Q: What does r2SCAN+D3(BJ) give for ordered W0.5Mo0.5O2 in Cm?
A: The hole effective mass m_h* harmonically averaged over directions is 0.491 m_0, the polycrystalline shear modulus in the Voigt-Reuss-Hill approximation is 64.28 GPa, the Hill-averaged Young's modulus is 161.8 GPa and the isotropic Poisson ratio (VRH) is 0.258.

Task: estimate the rSCAN result for Ag1 Al2 Cu1 S4 in I-4.
Answer: hole effective mass m_h* harmonically averaged over directions 1.051 m_0

Q: What does DFT-LDA give for a 2D sheet of rhombohedral MoS2 (4 layers)?
A: The hole effective mass m_h* harmonically averaged over directions is 0.695 m_0.

Q: What does DFT (PBEsol) give for WMoS2Se2 in Cm?
A: The hole effective mass m_h* harmonically averaged over directions is 0.778 m_0.

Q: What does PBE+D3 give for Na3Ba2SrP3 in Amm2 (remark: doubtful: the cell isn't fully relaxed)?
A: The hole effective mass m_h* harmonically averaged over directions is 0.294 m_0 and the energy of mixing ΔE_mix (reference states: NaSrP and NaBaP, both in space group P-62m) is 1.769 meV atom⁻¹.

Task: estimate the WC result for Al1 In1 O3 in R32 (remark: doubtful).
Answer: hole effective mass m_h* harmonically averaged over directions 1.748 m_0

Task: estimate the DFT (PBEsol) result for As4 Mg1 Si2 Zn1 in I-4.
Answer: hole effective mass m_h* harmonically averaged over directions 0.179 m_0, polycrystalline shear modulus in the Voigt-Reuss-Hill approximation 33.97 GPa, Hill-averaged Young's modulus 87.46 GPa, maximum zone-centre phonon frequency ω_max of the modelled cell 386.6 cm-1, energy of mixing ΔE_mix (reference states: ZnSiAs2 and MgSiAs2, both in space group I-42d) 14.17 meV atom⁻¹ and isotropic Poisson ratio (VRH) 0.287

Task: estimate the DFT (PBEsol) result for Cd1 Mg1 O4 Zn2 in Amm2.
Answer: hole effective mass m_h* harmonically averaged over directions 0.470 m_0, polycrystalline shear modulus in the Voigt-Reuss-Hill approximation 27.04 GPa, Hill-averaged Young's modulus 75.14 GPa, maximum zone-centre phonon frequency ω_max of the modelled cell 574.8 cm-1, energy of mixing ΔE_mix (reference states: CdZn3O4 and CdMg3O4, both in space group Amm2) -3.479 meV atom⁻¹ and isotropic Poisson ratio (VRH) 0.390

Task: estimate the rev-vdW-DF2 result for a 2D sheet of B1 N1 in P-6m2 (5 layers).
Answer: hole effective mass m_h* harmonically averaged over directions 2.105 m_0

Task: estimate the DFT (PBE) result for Ba1 O6 Sn1 Sr1 Ti1 in Pmmm.
Answer: hole effective mass m_h* harmonically averaged over directions 1.123 m_0 and maximum zone-centre phonon frequency ω_max of the modelled cell 706.3 cm-1

Task: estimate the DFT (PBE) result for a 2D sheet of Hf1 S1 Se1 in P3m1 (1 layer).
Answer: hole effective mass m_h* harmonically averaged over directions 0.214 m_0

Task: estimate the PBEsol+D3(BJ) result for ordered Cd0.8Hg0.2S in R3m.
Answer: hole effective mass m_h* harmonically averaged over directions 0.240 m_0

Q: What does GLLB-SC give for Zn2SeTe in P3m1?
A: The hole effective mass m_h* harmonically averaged over directions is 0.269 m_0.

Task: estimate the r2SCAN meta-GGA result for PbSi5C6 in Cm.
Answer: hole effective mass m_h* harmonically averaged over directions 0.685 m_0

Task: estimate the DFT (PBE) result for As1 Bi1 O10 P1 Sb1 in P1.
Answer: hole effective mass m_h* harmonically averaged over directions 2.448 m_0 and energy of mixing ΔE_mix (reference states: BiSbAs2O10 and BiSbP2O10, both in space group P-1) 5.786 meV atom⁻¹

Q: What does DFT (PBEsol) give for C2 Ge1 N8 Si3 in Pm?
A: The hole effective mass m_h* harmonically averaged over directions is 1.079 m_0.

Q: What does DFT-LDA give for ordered GeS0.5Se0.5 in P21/m?
A: The hole effective mass m_h* harmonically averaged over directions is 0.458 m_0.

Task: estimate the DFT-LDA result for a 2D sheet of P1 S3 Zn1 in C2/m (1 layer).
Answer: hole effective mass m_h* harmonically averaged over directions 0.466 m_0

Task: estimate the DFT-LDA result for Sn1 Te2 Zn1 in R3m (remark: doubtful: the gap is so narrow that the bands may be inverted).
Answer: hole effective mass m_h* harmonically averaged over directions 0.245 m_0

Task: estimate the PW91 result for Al2SbP in P-4m2.
Answer: hole effective mass m_h* harmonically averaged over directions 0.230 m_0, maximum zone-centre phonon frequency ω_max of the modelled cell 373.9 cm-1 and energy of mixing ΔE_mix (reference states: AlSb and AlP, both in space group F-43m) 73.73 meV atom⁻¹

Task: estimate the mBJ result for O4 Sc1 Ta1 in I-4m2 (remark: doubtful).
Answer: hole effective mass m_h* harmonically averaged over directions 2.442 m_0

Q: What does vdW-DF-cx give for Mg4 O8 Si1 Sn1 in F-43m (remark: doubtful)?
A: The hole effective mass m_h* harmonically averaged over directions is 3.528 m_0.

Q: What does DFT (PBEsol) give for As3 Li4 P1 Zn4 in P-43m?
A: The hole effective mass m_h* harmonically averaged over directions is 0.145 m_0, the polycrystalline shear modulus in the Voigt-Reuss-Hill approximation is 46.48 GPa, the Hill-averaged Young's modulus is 111.8 GPa, the maximum zone-centre phonon frequency ω_max of the modelled cell is 385.0 cm-1, the energy of mixing ΔE_mix (reference states: LiZnP and LiZnAs, both in space group F-43m) is 3.441 meV atom⁻¹ and the isotropic Poisson ratio (VRH) is 0.203.

Task: estimate the DFT (PBEsol) result for Al6AsP2Sb3 in P31m (remark: doubtful: the gap is so narrow that the bands may be inverted).
Answer: hole effective mass m_h* harmonically averaged over directions 0.257 m_0

Q: What does DFT (PBEsol) give for Cl3 Cs2 F3 Pt1 in Fmm2 (remark: doubtful)?
A: The hole effective mass m_h* harmonically averaged over directions is 2.715 m_0.

Task: estimate the r2SCAN+D3(BJ) result for Al3 As1 P2 in Pmn21.
Answer: hole effective mass m_h* harmonically averaged over directions 0.411 m_0

Q: What does DFT (PBEsol) give for Cd6 Hg2 Mg1 Se10 Zn1 in P1?
A: The hole effective mass m_h* harmonically averaged over directions is 0.111 m_0 and the energy of mixing ΔE_mix (reference states: Cd3HgZnSe5 and Cd3HgMgSe5, both in space group Cm) is -0.049 meV atom⁻¹.

Q: What does DFT (PBE) give for Cd1 Hg2 S4 Zn1 in Cm?
A: The hole effective mass m_h* harmonically averaged over directions is 0.131 m_0, the polycrystalline shear modulus in the Voigt-Reuss-Hill approximation is 19.12 GPa and the Hill-averaged Young's modulus is 51.39 GPa.

Q: What does DFT (PBEsol) give for Al3InP2AsSb in Pmm2 (remark: doubtful)?
A: The hole effective mass m_h* harmonically averaged over directions is 0.227 m_0.

Task: estimate the PBE+D3(BJ) result for Al6As4SbP in Cm.
Answer: hole effective mass m_h* harmonically averaged over directions 0.239 m_0

Q: What does DFT (PBE) give for Al2 Ga3 In1 N6 in P31m?
A: The hole effective mass m_h* harmonically averaged over directions is 0.506 m_0.

Q: What does rev-vdW-DF2 give for a sheet of In2TeSe in Cm (1 layer) (remark: doubtful)?
A: The hole effective mass m_h* harmonically averaged over directions is 5.482 m_0.